Calculated properties

hybrid DFT (HSE06) gives Ti₂PtAl₃ [Cmmm] a formation energy of -0.8 eV per atom.

rVV10 gives Hg₃Sb₂AsP₃ [P31m] a formation energy of 0.1 eV per atom.

hybrid DFT (HSE06) predicts that MgCdHgMnO₄ [Cm] (remark: not the ground state; doubtful: it includes the strain energy of another functional's geometry) has a formation energy of -1.4 eV per atom.

DFT (PBEsol) predicts that CdAlSbSe [R3m] has a formation energy of -0.4 eV per atom.

DFT (r2SCAN) predicts that ScAgGaSn [Pmmm] has a formation energy of -0.4 eV per atom.

BEEF-vdW predicts that Ti3CN2 [Immm] has a formation energy of -1.4 eV per atom.

MACE-MPA-0 (machine-learned potential) predicts that Cs2NaAsBrCl5 [I4mm] has a formation energy of -1.6 eV per atom.

DFT (LDA) predicts that Ti₂PdNi₃Al₂ [P-4m2] has a formation energy of -0.7 eV per atom.

DFT (PBEsol) predicts that HfZr₅In₃N₃ [Cm] has a formation energy of -1.2 eV per atom.

MACE-MPA-0 (machine-learned potential) gives In₃AlP₃As [Cm] a formation energy of -0.3 eV per atom.

DFT (LDA) predicts that MgLaZn [P-62m] has a formation energy of -0.2 eV per atom.

SCAN gives Cu₂AgVTe₄ [P-42m] a formation energy of -0.2 eV per atom.

mBEEF gives InGaAl₂SbAs₃ [Cm] a formation energy of -0.4 eV per atom.

GAM gives CdAlPSe [R3m] a formation energy of -0.2 eV per atom.

hybrid DFT (HSE06) predicts that Ga₃NPAs [P3m1] (remark: doubtful: it includes the strain energy of another functional's geometry) has a formation energy of -0.2 eV per atom.

DFT (PBEsol) gives W3Ge5As [C2] a formation energy of 0.1 eV per atom.